First-principles data

Compound & Space group & System & Functional & Result & measured \\
\hline
Cu1 Ge2 Sb3 & Cc & - & r2SCAN meta-GGA & total magnetic moment per atom 0.0 μ_B/atom & - \\
brookite titanium(IV) oxide & - & - & r2SCAN meta-GGA & formation energy from the elements -3.3 eV/atom & formation enthalpy -941.8 kJ/mol (brookite, 298 K) \\
Ca3 O4 Sr1 & Pm-3m & - & r2SCAN with spin-orbit coupling & r²SCAN valence-band split-off gap Δso 0.104 eV; spin splitting at the top of the valence band with the r2SCAN meta-GGA 0.000 meV; linear-in-k spin-splitting parameter of the valence band edge from r²SCAN 0.00 eV Å; relative weight of the Rashba component in the r2SCAN valence-band-edge spin texture 0.00 %; r2SCAN split-off energy at the conduction band minimum 0.004 eV & - \\
Cu4 P3 Se4 & P-1 & neutral vacant copper site (Vac_{Cu}) & r2SCAN meta-GGA & net moment change per monovacancy (ΔM_vac) 0.00 Bohr magnetons & - \\